The band of the antisymmetric Hf-O stretch of OH bonded to Hf (mixed with the bend of OH bonded to Hf; the higher in wavenumber of 2 such; one mode per cell) at the reacting site before the step O-H* + O-Hf(OH)3* → (O)2Hf(OH)2* + H2O (earlier: HfCl4 binds at O-H and loses Cl as HCl, then H2O replaces the grafted group's Cl with OH, releasing HCl (three times)) on hydroxylated (0001) surface of α-Al2O3 at a bridging OH coverage of 15.3 nm⁻² (cell covering 1.4 square nanometres) was studied in DFT (PBEsol), where its average length of the bonds undergoing the stretching vibration equals 1.993 Å.

The band of the antisymmetric Si-N stretch of N bonded to Hf and two Si (one mode per cell) at the reacting site after the step N-H* + N-Hf(NH2)3* → (N)2Hf(NH2)2* + NH3 (earlier: HfCl4 binds at N-H and loses Cl as HCl, then NH3 replaces the grafted group's Cl with NH2, releasing HCl (three times)) on β-Si3N4(0001) with 6.0 NH2 and 6.0 NH per nm² (1.5 nm² cell) was studied in DFT (PBEsol) (remark: the product may have lower forms), where its average length of the bonds undergoing the stretching vibration equals 1.680 Å.